A Sb_Ge center in MgPt7Ge2Bi2 [Fmmm] (sublattice concentration 1/4) was studied in SCAN (remark: doubtful: it includes the strain energy of another functional's geometry), where its substitutional energy equals 0.0 eV. Within r²SCAN, a Cd_Ga center in Ca3GaO [Pm-3m] (sublattice concentration 1/8) is found to have a DOS near EF (about ±0.4 eV) of 0.510 states/eV per atom. The (10-11) surface of TaNb6Co6 [R-3m] (8.4 Å film) was studied in HSE06 (remark: doubtful: it includes the strain energy of another functional's geometry), where its surface energy γ equals 3.1 J/m2. Within MACE-MPA-0 (machine-learned potential), CoAg3TiAl3 [P2] is found to have a bulk modulus K of 109 GPa. Within GGA-PBEsol, Nb2Co3Zn2 [R-3m] is found to have a lattice constant a of 4.183 Å, a length of lattice vector c of 18.97 Å, a density of 8.549 g/cc, a ⟨dNN⟩ of 2.435 Å and a minimum distance between any two atoms of 2.419 Å. SrCaNI [R-3m] was studied in PBEsol+D3(BJ) (remark: doubtful: it includes the strain energy of another functional's geometry), where its ΔHf equals -1.7 eV per atom. Ba4SrMg3Si4 [Pm] was studied in r²SCAN, where its density equals 3.782 g/cc, its ⟨dNN⟩ equals 3.059 Å, its lattice constant a equals 8.294 Å, its lattice parameter b equals 4.838 Å, its length of lattice vector c equals 8.997 Å and its conventional-cell β equals 91.28 deg. Within HSE06, TaRuCu2Pt2 [Imm2] is found to have a calculated bandgap of 0.0 eV. Within r²SCAN, Ge substituting for Ga in Hf6RuGa2 [P-62m] (1 in 6) is found to have a lattice constant a of 7.820 Å, a length of lattice vector c of 3.319 Å, an avg. dopant–NN distance (11 neighbors) of 2.992 Å and a ΔV/V (per-atom volumes) of -0.198 %. Within PET-OMat-S (machine-learned potential), the ordered PbSe0.75Te0.25(100) surface [P2_1/m] (film thickness 10.1 Å) (remark: doubtful: the cells may differ in a second way, such as a distortion that only some of them made, so their differences needn't come from the stated change) is found to have a surface energy γ of 0.3 J/m2. The (110) surface of NbRuCu [I4mm] (11.4 Å film) was studied in HISS (remark: doubtful: it includes the strain energy of another functional's geometry), where its surface energy γ equals 2.6 J/m2. Within SCAN, a 2D sheet of SnBiSe [P3m1] (thickness 1 layer) (remark: doubtful) is found to have a vacuum work function of 3.4 eV. TiNb3Al12 [Im-3m] was studied in N12-SX (remark: doubtful: it includes the strain energy of another functional's geometry), where its alloy formation enthalpy from the Pm-3m parent compounds TiAl3 and NbAl3 equals 0.602 meV atom⁻¹. the Ti2PBi(11-20) surface [P6_3/mmc] (film thickness 7.3 Å) was studied in r²SCAN, where its DOS near EF (about ±0.2 eV) equals 0.653 states/eV per atom. Within GGA-PBEsol, the VCo3Ga2(110) surface [P4/mmm] (film thickness 5.7 Å) is found to have a surface energy γ of 2.1 J/m2. A Sc_Ta center in tantalum tetratelluride (TaTe4) [C2/c] (sublattice concentration 1/6) was studied in rev-vdW-DF2 (remark: doubtful: it includes the strain energy of another functional's geometry), where its substitutional energy equals -2.3 eV. silicon (Si) [C2/m] was studied in mTASK, where its calculated bandgap equals 1.3 eV. Experimentally, Si (crystalline, Fd-3m) has a band gap of 1.1 eV. Within HSE06, the (100) surface of Ta2Si [Pnma] (6.7 Å film) is found to have a calculated bandgap of 0.0 eV. Experiment gives bulk Ta2Si (I4/mcm) a band gap of 0 eV (metallic, no gap). Within GGA-PBEsol, the ordered Hf0.5Zr0.5O2(010) surface [Pc] (film thickness 10.1 Å) is found to have a surface energy γ of 1.9 J/m2. Within HSE06, Hf3Si [I-4] is found to have a DOS near EF (about ±0.4 eV) of 0.639 states/eV per atom. A Ti_W center (site 3 of 4) in Ta2W3 [P4/mmm] (sublattice concentration 1/24) was studied in r2SCAN+SOC (remark: doubtful: it includes the strain energy of another functional's geometry), where its substitutional energy equals 0.2 eV. the ordered MgSe0.8Te0.2(100) surface [I-4m2] (film thickness 8.6 Å) was studied in r²SCAN, where its surface energy γ equals 0.5 J/m2. Within N12, a Nb_V center in VCr3 [P4/mmm] (sublattice concentration 1/8) (remark: doubtful: it includes the strain energy of another functional's geometry) is found to have a substitutional energy of 0.8 eV. Within HSE06, a neutral P_Ga center in GaPO2S2 [P1] (36-atom host supercell, chemical potentials taken from the elemental phases) is found to have an energy of formation of 3.0 eV. the rhombohedral strontium uranate(11-20) surface (film thickness 5.8 Å) was studied in r²SCAN, where its calculated minimum direct band gap equals 1.985 eV. Within r²SCAN, ordered Hf0.5Ti0.5S2 [Imma] is found to have an arithmetic mean of the Voigt and Reuss shear moduli of 34.46 GPa, an aggregate Young's modulus Y (VRH) of 84.65 GPa, a ν_VRH of 0.228, a vL (polycrystal) of 4.614 km/s, a S-wave velocity of the polycrystalline material of 2.738 km/s and a Debye temperature from elastic constants of 325.4 K. A Ga_Si center in WCoGe2Si2 [P4/mmm] (dopant: Ga, 25%) was studied in HSEsol+SOC, where its DOS near EF (about ±0.4 eV) equals 0.152 states/eV per atom. Within HSE06, the Mo2RuCu(110) surface [P4mm] (film thickness 6.7 Å) is found to have a calculated bandgap of 0.0 eV. A neutral v_Ti center (site 2 of 6) in Ti4O [Pmmm] (Ti-rich environment, 30 atoms per supercell) was studied in HSE06 (remark: doubtful: it includes the strain energy of another functional's geometry), where its energy of formation equals 4.0 eV. Ru2CoAl3 [I4/mmm] was studied in HSE06, where its DOS near EF (about ±0.4 eV) equals 0.356 states/eV per atom, its arithmetic mean of the Voigt and Reuss shear moduli equals 135.2 GPa, its aggregate Young's modulus Y (VRH) equals 335.4 GPa, its elastic stiffness constant C11 equals 399.5 GPa, its elastic stiffness constant C12 equals 118.9 GPa and its elastic stiffness constant C13 equals 126.6 GPa. A neutral Mo_Pd center in MoPd12 [Im-3] (supercell size: 26 atoms) was studied in GGA-PBEsol, where its DOS near EF (about ±0.4 eV) equals 1.012 states/eV per atom. A (001) film of Pd6NiAl2 (about 12 Å thick ({110} on the underlying tetragonal axes)) was studied in r²SCAN, where its vacuum work function equals 4.8 eV.